A Zn atom (neighbours O at 1.99, 2.02 and 2.16 Å; H at 1.72 and 1.96 Å; nearest metal In at 2.87 Å; 1.72 Å from the defect) at an O vacancy holding two H (charge 0; as two H on metals; the missing O was bonded to 3 In and 1 Zn; nearest metals In at 1.8 Å, Zn at 2.0 Å, In at 2.2 Å, In at 2.6 Å and Ga at 3.5 Å) in glassy InGaZnO<sub>4</sub> was studied in r2SCAN ΔSCF (remark: not checked against measurements; a learned potential made the glass; includes a lasting rearrangement of the glass), where its Zn 2p core-level binding energy shift relative to the Zn average in the defect-free film equals 0.65 eV.